r²SCAN gives wurtzite AlN with Ga on 50% of the cation sites (stress-free, one quasi-random Al24Ga24N48 cell, single domain) (remark: the same calculation in r2SCAN+rVV10 missed its lab check) a d33 piezoelectric coefficient of 3.3 pm/V, a d31 piezoelectric coefficient of -1.6 pm/V, a d15 piezoelectric coefficient of -2.9 pm/V and a d33,f piezo coefficient of a clamped thin film (c-axis direction) of 2.56 pm/V.
PBEsol gives (Na, Al)-codoped w-ZnO with Na on 8.33% and Al on 8.33% of cation sites (σ = 0, monodomain, single SQS configuration, Zn40Na4Al4O48) (remark: the same calculation in r2SCAN+rVV10 missed its lab check) a d33 piezoelectric coefficient of 13.5 pm/V, a d31 piezoelectric coefficient of -6.3 pm/V, a d15 piezoelectric coefficient of -12.8 pm/V and a d33,f piezo coefficient of a clamped thin film (c-axis direction) of 6.83 pm/V.
r²SCAN predicts that (Be, Zr)-codoped w-AlN with Be on 8.33% and Zr on 8.33% of cation sites (σ = 0, monodomain, single SQS configuration, Al40Be4Zr4N48) (remark: the same calculation in r2SCAN+rVV10 missed its lab check) has a d33 piezoelectric coefficient of 8.2 pm/V, a d31 piezoelectric coefficient of -3.2 pm/V, a d15 piezoelectric coefficient of -2.5 pm/V and a d33,f piezo coefficient of a clamped thin film (c-axis direction) of 5.78 pm/V.
HSE06 gives the polar orthorhombic Pca21 phase of ZrO2 in which strontium replaces 6.25% of the cations, filling consecutive cation planes normal to c one at a time, and 3.12% of the oxygen atoms are removed for charge balance (σ = 0, Zr30Sr2O62 simulation cell, monodomain, direction 1 = longest axis, direction 3 = +P defined from the fluorite structure) (remark: not checked against measurements; functionals disagree widely) a d33 piezoelectric coefficient of 0.0 pm/V and a d33,f piezo coefficient of a clamped thin film (c-axis direction) of -2.12 pm/V.